Simulation summary

At the r2SCAN+rVV10 level, wurtzite GaN co-doped with Zn (16.7% of cation sites) and Ti (16.7% of cation sites) ((0001) film at -2% biaxial strain, one quasi-random Ga32Zn8Ti8N48 cell, uniform polarization reversal through the layered hexagonal structure) (remark: this method missed its lab check; real films switch at far lower fields) shows a forward-switching intrinsic Ec, from the steepest gradient of the energy–polarization path of 41.2 MV/cm and an intrinsic switching field from the maximum slope of the energy path, backward of 40.5 MV/cm.

At the DFT (PBEsol) level, the polar Pca2₁ phase of Hf0.5Zr0.5O2 with 3.12 cat.% Sr and compensating vacancies on 1.56% of O sites ((111) film at -2% biaxial strain, one quasi-random Zr16Hf15SrO63 cell, uniform polarization reversal with the polar and spacer layers swapping roles) (remark: the same calculation in r2SCAN+rVV10 missed its lab check; real films switch at far lower fields) shows a forward-switching intrinsic Ec, from the steepest gradient of the energy–polarization path of 8.6 MV/cm and an intrinsic switching field from the maximum slope of the energy path, backward of 4.8 MV/cm.